DFT results

Sn2Nb2O7 (Pbcn) by HSE06 => formation energy -2.20 eV per atom
Dy15AsO24 (P1) by r2SCAN => formation energy -3.72 eV per atom